Crystal; Space group; Case; Method; Remark; Result
Cr5Co; Cmmm, no. 65; -; WC; doubtful; net magnetization 0.45 μB per atom
Sc5Ge3; P63/mcm; +0.8% uniaxial strain along [1-100]; PET-OMAD-S (machine-learned potential); -; "energy relative to the unstrained structure 0.650 meV/atom; applied uniaxial stress (σ > 0 for tension) 1.341 GPa"